Calculated properties

- Co3 Fe2 Si3 (space group Amm2, #38): HSE06 calculated bandgap energy 0.00 eV